At the r²SCAN+rVV10 level, the reaction ZrBr* + 3 F* → Zr vacancy + ZrF3Br(g) at a top Zr atom (originally bonded to 6 F) on (-111) surface of β-ZrF4 (1.80 nm² cell) (remark: not checked against measurements) shows a desorption energy of the volatile etch product of 2.66 eV.
According to r²SCAN+rVV10, the reaction AlI* + 2 F* → AlF2I(g) at the added Al atom (originally bonded to 5 F) on α-AlF3(01-12) with one added AlF3 unit (1.92 nm² cell) (remark: not checked against measurements) has a desorption energy of the volatile etch product of 3.33 eV.
According to ωB97M-V//r²SCAN+rVV10, the reaction Ga* + 3 F* → Ga vacancy + GaF3(g) at a top Ga atom (originally bonded to 3 F and 2 O) on fluorine-passivated β-Ga2O3(010) with 11.6 fluorine atoms per nm² (1.37 nm² cell) (remark: not checked against measurements; the surface is metastable, as it has a lower form) has a desorption energy of the volatile etch product of 4.90 eV.
According to rev-vdW-DF2//r²SCAN+rVV10, the reaction ScI* + 2 F* → Sc vacancy + ScF2I(g) at a top Sc atom (originally bonded to 5 F) on fivefold site of ScF3(100) (1.62 nm² cell) (remark: not checked against measurements; the vacancy's form may be peculiar to r2SCAN+rVV10) has a desorption energy of the volatile etch product of 5.16 eV.
According to ωB97M-V//r²SCAN+rVV10, the reaction AlCl2* + F* → Al vacancy + AlFCl2(g) at a top Al atom (originally bonded to 3 O and 3 F) on fluorinated α-Al2O3(0001) with 15.3 F/nm² (1.37 nm² cell) (remark: not checked against measurements; a state may be metastable) has a desorption energy of the volatile etch product of 2.78 eV.
According to ωB97M-V//r²SCAN+rVV10, the reaction InCl3(N2H4)* + 3 H* (on O) → In vacancy holding 3 H + InCl3(N2H4)(g) at a top In atom (originally bonded to 5 O) on clean In2O3(111) slab with the bixbyite structure (1.78 nm² cell) (remark: not checked against measurements; a state may be metastable; the last uptake includes an O atom's return to its site) has a desorption energy of the volatile etch product of 3.13 eV.
According to rev-vdW-DF2//r²SCAN+rVV10, the reaction Hf(NH3)* + 4 Cl* → Hf vacancy + HfCl4(NH3)(g) at a top Hf atom (originally bonded to 4 O and 3 Cl) on Cl-terminated m-HfO2(-111) (9.2 Cl nm⁻²) (1.31 nm² cell) (remark: not checked against measurements; includes the strain of a crowded layer; may include a rearrangement of the surface) has a desorption energy of the volatile etch product of 1.65 eV.
According to r²SCAN+rVV10, the reaction ZnCl2(NMe3)* + 2 H* (on O) → Zn vacancy holding 2 H + ZnCl2(NMe3)(g) at a top Zn atom (originally bonded to 3 O) on clean wurtzite ZnO(10-10) surface (1.34 nm² cell) (remark: not checked against measurements; a state may be metastable) has a desorption energy of the volatile etch product of 3.21 eV.
At the HSE06-D3(BJ)//r²SCAN+rVV10 level, the reaction Ga(CH3)3* → Ga vacancy + Ga(CH3)3(g) at a top Ga atom (originally bonded to 5 F) on fivefold site of GaF3(01-12) (2.01 nm² cell) (remark: not checked against measurements; a state may be metastable) shows a desorption energy of the volatile etch product of 1.84 eV.
At the r²SCAN+rVV10 level, the reaction CuCl2(PMe3)2* → CuCl2(PMe3)2(g) at the added Cu atom (originally bonded to 3 Cu) on Cu(111) with an adatom (1.37 nm² cell) (remark: not checked against measurements; a state may be metastable) shows a desorption energy of the volatile etch product of 2.94 eV.
According to r²SCAN+rVV10, the reaction Hf(CO)2* + 4 F* → Hf vacancy + HfF4(CO)2(g) at a top Hf atom (originally bonded to 6 F) on HfF4(100) surface (1.52 nm² cell) (remark: not checked against measurements) has a desorption energy of the volatile etch product of 3.94 eV.
According to RPBE//r²SCAN+rVV10, the reaction Li(CH3CN)* + F* → Li vacancy + LiF(CH3CN)(g) at a top Li atom (originally bonded to 5 F) on LiF(100) (1.18 nm² cell) (remark: not checked against measurements) has a desorption energy of the volatile etch product of 2.32 eV.
At the HSE06-D3(BJ)//r²SCAN+rVV10 level, the reaction Y(C2H5)2* + F* → Y vacancy + YF(C2H5)2(g) at a top Y atom (originally bonded to 8 F) on YF3(010) surface (1.66 nm² cell) (remark: not checked against measurements) shows a desorption energy of the volatile etch product of 5.56 eV.
At the RPBE//r²SCAN+rVV10 level, the reaction Zn(N2H4)2* + 2 Cl* → Zn vacancy + ZnCl2(N2H4)2(g) at a top Zn atom (originally bonded to 4 Cl) on (100)-oriented δ-ZnCl2 surface (1.82 nm² cell) (remark: not checked against measurements) shows a desorption energy of the volatile etch product of 0.73 eV.
According to r²SCAN+rVV10, the reaction Cu(PMe3)2* + 2 Cl* → Cu vacancy + CuCl2(PMe3)2(g) at a top Cu atom (originally bonded to 4 Cl) on CuCl2(001) surface (1.67 nm² cell) (remark: not checked against measurements; a lower magnetic state may exist; a state may be metastable; a structure isn't fully relaxed; another spin state is close in energy; includes a change of distant moments; its electronic state is in doubt) has a desorption energy of the volatile etch product of 2.26 eV.
At the rev-vdW-DF2//r²SCAN+rVV10 level, the reaction Ca(CH3)2* → Ca vacancy + Ca(CH3)2(g) at a top Ca atom (originally bonded to 7 F) on CaF2(111) surface (1.52 nm² cell) (remark: not checked against measurements) shows a desorption energy of the volatile etch product of 5.09 eV.
According to RPBE//r²SCAN+rVV10, the reaction Mg(OCH3)* + Cl* → Mg vacancy + MgCl(OCH3)(g) at a top Mg atom (originally bonded to 5 Cl) on MgCl2(10-14) (1.56 nm² cell) (remark: not checked against measurements) has a desorption energy of the volatile etch product of 2.49 eV.
According to RPBE//r²SCAN+rVV10, the reaction Mo(hfac)2* → Mo(hfac)2(g) at the added Mo atom (originally bonded to 4 Mo) on Mo(110) with an adatom (1.75 nm² cell) (remark: not checked against measurements; a state may be metastable; another spin state is close in energy) has a desorption energy of the volatile etch product of 3.58 eV.
At the ωB97M-V//r²SCAN+rVV10 level, the reaction NiH* + Cl* → Ni vacancy + NiHCl(g) at a top Ni atom (originally bonded to 5 Cl) on NiCl2(10-14) surface (1.44 nm² cell) (remark: not checked against measurements; a state may be metastable) shows a desorption energy of the volatile etch product of 3.06 eV.
At the RPBE//r²SCAN+rVV10 level, the reaction Hf(CH3)2* + 2 F* → Hf vacancy + HfF2(CH3)2(g) at a top Hf atom (originally bonded to 6 F) on amorphous form of HfOF2 (1.39 nm² cell) (remark: not checked against measurements; one site of one small amorphous model) shows a desorption energy of the volatile etch product of -0.46 eV.
At the r²SCAN+rVV10 level, the reaction La(CH3COO)* + 2 F* → La vacancy + LaF2(CH3COO)(g) at a top La atom (originally bonded to 9 F) on LaF3(0001) surface (1.33 nm² cell) (remark: not checked against measurements) shows a desorption energy of the volatile etch product of 6.14 eV.
At the HSE06-D3(BJ)//r²SCAN+rVV10 level, the reaction HfH* + 3 F* → Hf vacancy + HfHF3(g) at a top Hf atom (originally bonded to 6 F) on amorphous form of HfF4 (1.39 nm² cell) (remark: not checked against measurements; one site of one small amorphous model) shows a desorption energy of the volatile etch product of 2.54 eV.
At the rev-vdW-DF2//r²SCAN+rVV10 level, the reaction Sr(acnac)* + F* → Sr vacancy + SrF(acnac)(g) (acnac = 4-iminopent-2-en-2-olate) at a top Sr atom (originally bonded to 7 F) on SrF2(111) surface (1.29 nm² cell) (remark: not checked against measurements) shows a desorption energy of the volatile etch product of 5.26 eV.
At the r²SCAN+rVV10 level, the reaction Co(acac)* + Cl* → Co vacancy + CoCl(acac)(g) at a top Co atom (originally bonded to 5 Cl) on CoCl2(10-14) surface (1.49 nm² cell) (remark: not checked against measurements) shows a desorption energy of the volatile etch product of 2.25 eV.